DFT results

With r²SCAN+rVV10, we obtain for KGaPaCl6 (space group P-31c) a mean atomic volume of 32.4 Å3/atom.
Calculations on Ca6InAl2 (space group Immm) with r2SCAN meta-GGA yield a mean atomic volume of 32.3 Å3/atom.
Calculations on Li3OsCl8 (space group C222) with r2SCAN meta-GGA yield a mean atomic volume of 23.0 Å3/atom.
Calculations on FeTaNbO6 (space group P4_2nm) with r²SCAN+U yield a mean atomic volume of 11.6 Å3/atom.
Calculations on Ca2LaCu4Si4 (space group Immm) with r2SCAN meta-GGA yield a mean atomic volume of 18.6 Å3/atom.
With r²SCAN+rVV10, we obtain for CsNaNbBr6 (space group P-31c) a mean atomic volume of 38.7 Å3/atom.
With r2SCAN meta-GGA, we obtain for TaNb2Au2 (space group I4/mmm) a mean atomic volume of 17.7 Å3/atom.
Calculations on HgGa4Sb4Te (space group R3m) with r²SCAN+rVV10 yield a mean atomic volume of 29.6 Å3/atom.
With r2SCAN meta-GGA, we obtain for Au6InSn (space group P4/mmm) a mean atomic volume of 18.7 Å3/atom.
With r²SCAN+rVV10, we obtain for Cs4KPu3Cl12 (space group Im-3m) a mean atomic volume of 35.1 Å3/atom.
With r2SCAN meta-GGA, we obtain for Nb2Co2Ga (space group P4/mbm) a mean atomic volume of 14.4 Å3/atom.
Calculations on Ag6Ga2Sn (space group C2/c) with r2SCAN meta-GGA yield a mean atomic volume of 18.4 Å3/atom.
Calculations on K2CaNpF8 (space group I-4m2) with r²SCAN+U yield a mean atomic volume of 15.6 Å3/atom.
With r2SCAN meta-GGA, we obtain for Ba3RhAg2 (space group Pnma) a mean atomic volume of 34.1 Å3/atom.
With r2SCAN meta-GGA, we obtain for Gd3MnGaS7 (space group P6_3) a mean atomic volume of 21.2 Å3/atom.
Calculations on Cs2PaTe3O12 (space group R-3m) with r2SCAN meta-GGA yield a mean atomic volume of 16.7 Å3/atom.